r2SCAN predicts that Y3Pt4Si2 in C2/m has a mean Bader basin volume (Y) of 14.4 Å³, a mean Bader basin volume (Pt) of 25.8 Å³ and a mean Bader basin volume (Si) of 13.8 Å³. r2SCAN gives orthorhombic Ca1 Cu1 F6 K1 in Imma a mean Bader basin volume (K) of 20.7 Å³, a mean Bader basin volume (Ca) of 11.7 Å³, a mean Bader basin volume (Cu) of 6.9 Å³ and a mean Bader basin volume (F) of 15.0 Å³.